Simulation summary

Calculations on tetragonal BaMg2In2 (space group No. 139) with r2SCAN yield a density of 4.62 g/cm3, an energy relative to competing phases of -22 meV/atom, a cohesive energy of 2.47 eV per atom and a DOS(EF) of 0.44 per eV per atom. With the study of adsorption in the RPA (on RPBE's orbitals and r²SCAN's structures), we obtain for an orthorhombic NiPdGe2(110) slab (space group No. 26) (sites: 1) an adsorption energy of H2O in the random phase approximation of -0.22 eV, an adsorption energy of NH3 in the random phase approximation of -0.59 eV and an E_ads(H2O) − E_ads(NH3) (RPA) of 0.37 eV.